According to PBE, hexagonal RbFeSiO4 (P63, No. 173) has a density ρ of 3.31 g/cm3 and a crystal binding energy relative to isolated atoms of 5.34 eV atom⁻¹. At the r²SCAN level, orthorhombic LaCoSi2 (Cmcm, No. 63) shows a density ρ of 5.88 g/cm3, a formation energy with respect to competing phases of 26 meV/atom, a crystal binding energy relative to isolated atoms of 5.18 eV atom⁻¹ and a D(EF) of 0.49 per eV per atom.